formula & symmetry & case & expt. & functional & remark & result \\
\hline
gaseous PI3 & - & name: phosphorus triiodide & - & ωB97X-D3(BJ) & - & harmonic wavenumber (mode 1 of 6 in ascending order) 82 cm-1; harmonic wavenumber (mode 2 of 6 in ascending order) 82 cm-1; harmonic wavenumber (mode 3 of 6 in ascending order) 118 cm-1; harmonic wavenumber (mode 4 of 6 in ascending order) 349 cm-1; harmonic wavenumber (mode 5 of 6 in ascending order) 383 cm-1; harmonic wavenumber (mode 6 of 6 in ascending order) 383 cm-1 \\
organosilicate glass (SiCOH) with one methyl group to each Si (modelled as Si22C22O33H66) & - & one triplet O2 molecule, at one cell's bottleneck, centred 1.19 Å from the nearest atom of the undisturbed glass, closest contact O to H 2.53 Å & - & r2SCAN+rVV10 & not checked against measurements; the glass is a bond-switching model; the search can miss sites where the gas takes an electron or reacts; what the saddle joins is unconfirmed; one of the path's saddles is unconfirmed, so the barrier may be too low; the top is approximate, as no saddle converged & barrier to permeation (highest point of the easiest path through the glass, relative to the free gas) 0.07 eV; barrier to diffusion (highest point of the easiest path through the glass, relative to the lowest site) 0.29 eV; zero-point correction to the barrier to permeation 0.02 eV \\
F adsorbed on the clean a-Al2O3 surface & - & coverage of 0.90 nm⁻² & - & RPBE-D3//r2SCAN+rVV10 & not checked against measurements; one small patch, and a learned potential made the glass; a bond of the surface opens & adsorption energy (negative if bound) -3.03 eV; adsorption energy (against half a free F2 molecule) -2.05 eV \\
bare (111)-oriented iridium surface & - & C atom (in C3H9Si; bonded to 3 H and Si; one of 3 alike) of reacted SiMe3Cl (split into C3H9Si (on Ir) and Cl (on Ir)), surface coverage 0.98 nm⁻² & - & r2SCAN on r2SCAN+rVV10 geometries & other products may be lower & Bader charge of C (ground state) -0.72 e; Bader charge of C (with the core hole, counting its charge) -1.41 e; adsorbate's gain of Bader electrons with the core hole (which overstates the charge transfer) 0.55; range of the initial-state C 1s shifts over the like atoms (highest less lowest) 0.06 eV \\
Si(100)-(2×1) with the dangling bond of every dimer atom saturated by one H & - & surface Si atom (bonded to H and 2 Si, and to C of the adsorbate; 0.1 Å above the adsorbate-free surface's top heavy atom) beside reacted ZnMe2 (split into CH3Zn (on Si) and CH3 (on Si)), surface coverage 0.85 nm⁻² & - & HSE06 ΔSCF on r2SCAN+rVV10 geometries & its lab check passed, but had no case like this; other products may be lower & core-level Si 2p3/2 binding energy (from the vacuum level of the adsorbate-free surface, calibrated to one measured line) 104.41 eV; core-level Si 2p3/2 binding-energy shift (relative to the substrate's own line) 0.50 eV \\
4H-carborundum & P6_3mc & F–F complex (F_i–F_C), 4H polytype, charge +1, spin 1/2, on the quasi-cubic site of C, about C1 symmetry, nucleus: Si with 4 C at 1.89 to 1.91 Å, 3.26 Å from the atom with the most spin & - & PBEsol on HSE06 geometries & probably depends on the cell's size & net spin on the atom (in its Voronoi cell) 0.017 electrons \\
single gas-phase pair of neutral He and As atoms & - & vs. Ecm, classical scattering on the repulsive part of V(r), lowest state found & - & scalar-relativistic CCSD(T) & not checked against measurements & momentum-transfer cross section (at 100 eV) 1.37 Å²; momentum-transfer cross section (at 300 eV) 0.660 Å²; momentum-transfer cross section (at 1000 eV) 0.246 Å²; momentum-transfer cross section (at 3000 eV) 0.0892 Å² \\
rutile TiO2 with 1 Al for Ti and 1 F for O in 8 formula units & - & lowest arrangement found, (110) film clamped to the lattice of RuO2, space group Cm, the ideal rutile cell's axes a ≤ b & - & GGA-PBEsol & not checked against measurements; the cell is polar, so this may be a frozen ferroelectric's response; undoped rutile TiO2 comes out much too soft; includes local shifts around the defects & ionic polarization from formal charges 27.2 μC/cm² \\
amorphous HfO2 with 6.7 OH per nm², carrying the product of MoCl5 → MoCl4* + Cl* & - & reaction MoCl4* + H2 → MoHCl3* + HCl, 1.19 nm² cell, gas at 10 Pa & - & transition-state theory on r2SCAN+rVV10 & not checked against measurements; one patch of a glass that a learned potential made & log10 of the rate constant of desorption of the gaseous product in s⁻¹ (250 °C) 10.9; log10 of the reaction probability per collision (250 °C) -13.5 \\
amorphous In-Zn oxide (In:Zn = 1:5) & - & Zn atom (bonded to 4 O; 3.51 Å from the defect) at an O vacancy holding one H (charge -1; as H on metal; the missing O was bonded to 4 Zn; nearest metals Zn at 1.8 Å, Zn at 1.9 Å, Zn at 2.2 Å, Zn at 2.8 Å and Zn at 3.4 Å) & - & LAK on r2SCAN geometries & such values missed their lab check; a learned potential made the glass; it may ionize in a larger cell; metals trap two of the electrons, and in HSE06 such forms are almost never as stable as charge +1 & quadrupole coupling C_Q of ⁶⁷Zn 15.6 MHz \\
InGaZnO4 quenched into the amorphous state at 3 K ps⁻¹ & - & Ga atom (bonded to 4 O; 3.33 Å from the defect) at an O vacancy holding one H (charge +1; as H on metal; the missing O was bonded to 2 In and 1 Ga; nearest metals Ga at 1.9 Å, In at 2.0 Å, In at 2.4 Å, Ga at 3.3 Å and Zn at 3.4 Å) & - & LAK on r2SCAN geometries & such values missed their lab check; a learned potential made the glass & quadrupole coupling C_Q of ⁷¹Ga -15.6 MHz \\
amorphous In-Ga-Zn-O (In:Ga:Zn = 2:3:1) & - & Ga atom (neighbours O at 1.82, 1.83 and 1.86 Å; nearest metal Ga at 3.03 Å; 1.84 Å from the defect) with the most spin in its sphere at an O vacancy (charge +1; the missing O was bonded to 1 In and 2 Ga; nearest metals Ga at 1.8 Å, In at 1.9 Å, Ga at 2.8 Å, Ga at 3.2 Å and Ga at 3.6 Å) & - & LAK on r2SCAN geometries & a learned potential made the glass; this form is never the stable one in HSE06 & net s spin on the atom (in its PAW sphere) 0.058 electrons; net p spin on the atom (in its PAW sphere) 0.081 electrons; net d spin on the atom (in its PAW sphere) 0.008 electrons \\
the aqueous cleavage of the Si-N bond of Si(NHSiH3)2(NH2)-NHSiH3 (a cluster model of silicon nitride) by water & - & 3 further explicit waters, in pure water, associative path & - & ωB97M-V/SMD//B3LYP-D4 & this method missed its lab check; ωB97M-V's Si-N barriers are far below those from measured etch rates & gas-phase electronic part of the Gibbs energy barrier at 25 °C 34.6 kJ/mol; continuum solvation part of the Gibbs energy barrier at 25 °C -6.4 kJ/mol; zero-point part of the Gibbs energy barrier at 25 °C 9.5 kJ/mol; thermal enthalpy part of the Gibbs energy barrier at 25 °C -2.9 kJ/mol; entropic (-TΔS) part of the Gibbs energy barrier at 25 °C 51.1 kJ/mol \\
SiH(OH)2-NHSiH3 + HF reaction in water (Si–N bond breaking, silicon nitride cluster model) & - & 3 added explicit waters, c(etchant) = 1 mol/L, along the associative path & - & ωB97M-V/SMD//B3LYP-D4 & this method missed its lab check; the change with temperature is unreliable; ωB97M-V's Si-N barriers are far below those from measured etch rates & Gibbs energy barrier at 80 °C (largest rise from the reactants or any minimum reached first) 57.9 kJ/mol; log10 of the Eyring rate per bond in s⁻¹ (80 °C, 1 mol/L of etchant) 4.3 \\
bare (111)-oriented aluminum surface & - & N atom (in C2H6N; bonded to 2 C, and to Al of the surface) of the adsorbed product of the step Hf(NMe2)4 → Hf(NMe2)3* + NMe2*, surface coverage 0.91 nm⁻² & - & PBEsol ΔSCF on r2SCAN+rVV10 geometries & its lab check passed, but had no case like this; the product may have lower forms & core-level N 1s binding energy (from the Fermi level, calibrated to one measured line) 397.82 eV \\
Y,Gd-codoped polar orthorhombic (Pca2_1) HfO2 with Y on 3.12% and Gd on 3.12% of the cation sites and compensating vacancies on 1.56% of the O sites & - & stress-free, one Hf30YGdO63 SQS, homogeneous ferroelectric reversal, oxygen shifting across the cation planes via the Pbcm phase & - & r2SCAN+rVV10 & this method missed its lab check; real films switch at far lower fields & intrinsic coercive field from the path's steepest slope (forward) 18.5 MV/cm; intrinsic coercive field from the path's steepest slope (backward) 18.1 MV/cm \\
gaseous In(MeCp) & - & name: (methylcyclopentadienyl)indium & - & CCSD(T)//ωB97X-D3(BJ) & not checked against measurements; a structure keeps a stray imaginary mode & adiabatic ionization energy 7.60 eV \\
gas-phase reaction e + GeCl3(OSiH3) → GeCl3 + SiH3O⁺ + 2e with rearrangement of the cation & - & - & - & B2GP-PLYP-D3(BJ)//ωB97X-D3(BJ) & not checked against measurements & thermochemical threshold energy at 0 K 10.55 eV \\
NiSi & Pnma & (101) surface, outer planes as cut: Si/Si/Ni2/Ni at depths of 0.0/0.6/0.8/2.2 Å, axes: 5.2 × 3.4 × 5.6 Å & NiSi (Pnma): work function 4.84 eV (approximate value) & r2SCAN+rVV10//rev-vdW-DF2 & not checked against measurements & work function 5.11 eV \\
Mo3Al & Pm-3n & interstitial H, another low site, H next to 3 Mo and 1 Al, 1.70 Å from the nearest ideal Mo site & - & r²SCAN & - & Bader charge of H -0.68 e; Bader volume of H 4.2 Å³ \\
β-Si3N4(0001) with 6.0 Si-H and 6.0 NH per nm² & - & reaction N-H* + HfCl4 → N-HfCl3* + HCl, 1.50 nm² cell, gas at 10 Pa & - & transition-state theory on optB88-vdW//r2SCAN+rVV10 & r2SCAN+rVV10 missed its lab check on sticking probabilities; a lower path may exist; with estimated vibrations & log10 of the rate constant of the reaction from the adsorbed state in s⁻¹ (250 °C) -9.8 \\
gas-phase reaction ScCp2(NHtBu) → ScCp2 + NHtBu & - & - & - & ωB97M-V//PBE0-D3(BJ) & not checked against measurements & bond dissociation enthalpy at 298 K 345.3 kJ/mol; Gibbs energy of reaction at 298 K and 1 bar 281 kJ/mol; Gibbs energy of reaction at 500 K and 1 bar 238 kJ/mol; Gibbs energy of reaction at 700 K and 1 bar 195 kJ/mol \\
aqueous cleavage of the Si-O bond of Si(OH)3-OSO2OH (a cluster model of SiO2 in sulfuric acid) by acid hydrolysis with H3O⁺ & - & 3 added explicit waters, c(etchant) = 1 mol/L, along the associative path & - & ωB97M-V/SMD//B3LYP-D4 & this method missed its lab check; probably too high, as the hydronium must stay beside the bond & Gibbs energy of the reactant complex relative to the separated reactants (25 °C) 5.5 kJ/mol; Gibbs energy of the first transition state relative to the separated reactants (Si-O forms, 25 °C) 32.9 kJ/mol; Gibbs energy of the intermediate relative to the separated reactants (adduct, 25 °C) 32.6 kJ/mol; Gibbs energy of the second transition state relative to the separated reactants (Si-O breaks and H transfer, 25 °C) 32.7 kJ/mol; Gibbs energy of the product complex relative to the separated reactants (25 °C) 1.2 kJ/mol \\
supported Rh5 cluster on the bare (10-10) facet of ZnO in the wurtzite (B4) structure & - & no reaction with the surface & - & r2SCAN+rVV10 & this method missed its lab check; the flat form isn't level & energy of the heaped or upright form less the flat-lying form -0.02 eV \\
atomic O adsorbed on α-cristobalite SiO2(101) with 4.9 Si-CH3 per nm² & - & coverage of 0.61 nm⁻² & - & r2SCAN+rVV10 & at best metastable, as a reacted form is lower in r2SCAN+rVV10 & shortest nonbonded distance from adsorbate O to surface O 2.69 Å \\
reaction Rh(acac)3(g) + 9 (CH3)2NNH2(g) → Rh(s) + 9 CH3NCH2(g) + 9 HCN(g) + 6 CO(g) + 39/2 H2(g) & - & acac: acetylacetonate & - & optB88-vdW//rev-vdW-DF2 & this method missed its lab check, putting depositions too far uphill & electronic reaction energy 24.57 eV; reaction free energy with each gas at 1 bar (200 °C) -4.46 eV; reaction free energy with each gas at 1 bar (300 °C) -9.31 eV; reaction free energy with each gas at 1 bar (400 °C) -14.20 eV \\
β-gallium sesquioxide & - & C substituting for O (CO), O site surrounded by 3 Ga atoms averaging 1.91 Å away, m_tot(q = +3) = 1 μB, m_tot(q = +2) = 0 μB, q = +2 not in its ground-state configuration & - & DD-r2SCAN & it has rearranged away from the named sites; one charge is never the lowest (negative U) & transition level above valence band (+3/+2) 3.35 eV; transition level below conduction band (+3/+2) 2.19 eV \\
H3PO4-mediated Si–N bond hydrolysis in Si(OH)3–NHBH2 (SiBN cluster model) in water & - & 3 extra explicit H2O, [etchant] = 1 M, direct route, no adduct & - & r2SCAN-D4/SMD//B3LYP-D4 & this method missed its lab check; ωB97M-V's Si-N barriers are far below those from measured etch rates & Gibbs energy barrier at 25 °C (largest rise from the reactants or any minimum reached first) 91.7 kJ/mol; log10 of the Eyring rate per bond in s⁻¹ (25 °C, 1 mol/L of etchant) -3.3 \\
the gas-phase reaction InMe2(SiMe3) → InMe2 + SiMe3 & - & - & - & a collision-limit estimate on ωB97M-V//PBE0-D3(BJ) & not checked against measurements & log10 of an upper bound on the high-pressure rate constant in s⁻¹ (200 °C) -10.7; log10 of an upper bound on the high-pressure rate constant in s⁻¹ (300 °C) -5.6; log10 of an upper bound on the high-pressure rate constant in s⁻¹ (400 °C) -2.1 \\
monoclinic (P21/c) Hf0.5Zr0.5O2 with In on 12.5% of the cation sites and compensating vacancies on 3.12% of the O sites & - & stress-free, one quasi-random Hf14Zr14In4O62 cell & - & GGA-PBEsol & not checked against measurements & energy relative to the polar Pca21 phase -46.2 meV per formula unit \\
Cu (111), bare & - & reaction PhPO3H2 → C6H6O3P* + H* (by C-H scission; PhPO3H2 = phenylphosphonic acid), 10 Pa gas pressure, 0.88 nm² cell & - & transition-state theory on rev-vdW-DF2//r2SCAN+rVV10 & this method missed its lab check on sticking probabilities; assumes that the H is carried off; with estimated vibrations & log10 of the net rate per site in s⁻¹, ignoring competing reactions (150 °C) -8.2; log10 of the net rate per site in s⁻¹, ignoring competing reactions (250 °C) -6.8; log10 of the net rate per site in s⁻¹, ignoring competing reactions (350 °C) -5.9; log10 of the net rate per site in s⁻¹, ignoring competing reactions (450 °C) -5.1 \\
Be and Si co-doped wurtzite AlN (12.5% and 12.5% of cation sites, respectively) & - & zero stress, one Al36Be6Si6N48 special quasirandom structure (SQS), single-domain & - & r²SCAN & not checked against measurements & elastic constant C11 409 GPa; elastic constant C12 132 GPa; elastic constant C13 103 GPa; elastic constant C33 375 GPa; elastic constant C44 125 GPa \\